According to rev-vdW-DF2, the reaction O2* → 2 O* on Ir(211) precovered with 1.8 CH2CHCH2 per nm² (1.09 nm² cell) (remark: this method missed its lab check on clean surfaces' barriers; no saddle was found on the path) has a forward barrier on the proposed reaction coordinate, measured from the adsorbed reactant of 0.00 eV and a height of the proposed path's energy maximum above the individually adsorbed products of 2.45 eV. At the RPBE//rev-vdW-DF2 level, bond cleavage in adsorbed MoOI3 yielding MoI3* + O* on the Mo/Si termination of tetragonal MoSi2(110) (remark: the barrier may be far too high, as the top wasn't joined to the reactant; no saddle, as the path falls straight to the products) shows a forward barrier on the proposed reaction coordinate, measured from the adsorbed reactant of 0.78 eV. At the r2SCAN+rVV10//rev-vdW-DF2 level, ring ligand detachment from adsorbed Ru(cyclo[CCHCHCHCH]) to form Ru* and cyclo[CCHCHCHCH]* on the mixed Al–Ru termination of RuAl(110) (remark: the same calculation in rev-vdW-DF2 missed its lab check; an adsorbate's ring lies on the surface, and has nearly left its metal; no saddle, and the path may rise further; the slab's lower magnetic state isn't used) shows a forward barrier on the proposed reaction coordinate, measured from the adsorbed reactant of 1.67 eV. At the RPBE//rev-vdW-DF2 level, the reaction AlH2(Cp)* → AlH2* + (Cp)* on Al/Cu-terminated θ-CuAl2(101) (remark: no saddle was found on the path) shows a forward barrier on the proposed reaction coordinate, measured from the adsorbed reactant of 0.54 eV and a highest energy on the proposed pathway, relative to the vapor-phase reactant of -0.01 eV. At the rev-vdW-DF2 level, the reaction Mo(CH2CHCHCH2)3* → Mo(CH2CHCHCH2)2* + CH2CHCHCH2* on Mo(110) (remark: this method missed its lab check; the barrier may be far too high, as the path may not begin at the reactant's lowest pose; no saddle, as the path falls straight to the products) shows a forward barrier on the proposed reaction coordinate, measured from the adsorbed reactant of 1.33 eV. At the RPBE//rev-vdW-DF2 level, the reaction Ti(N(CH3)2)4* → Ti(N(CH3)2)3* + N(CH3)2* on Si/Ti-terminated C54-TiSi2(131) (axes a < b < c) (remark: no saddle, as the path falls straight to the products; the reactant is unbound in this method, so this means little; the top lies below the separated reactants or products) shows a forward barrier on the proposed reaction coordinate, measured from the adsorbed reactant of -0.26 eV. At the r2SCAN+rVV10//rev-vdW-DF2 level, the reaction Si3H8* → SiH3SiH2* + SiH3* on Si-terminated Mo3Si(110) precovered with 17.0 O per nm² (1.35 nm² cell) (remark: the same calculation in rev-vdW-DF2 missed its lab check on clean surfaces' barriers; the surface itself rearranges; the layer rearranges into a lower form than its reference; an adsorbed state may be short-lived; it may split as it lands; the layer has a lower arrangement that the search missed; the program warned about an electronic state; counts from the reactant's rearranged layer; the top may be too high, as its layer is in a higher form than the reactant's; the search may have missed a lower arrangement of the layer; may include a further rebuilding of the surface; no saddle, and the path may rise further) shows a forward barrier on the proposed reaction coordinate, measured from the adsorbed reactant of 3.16 eV.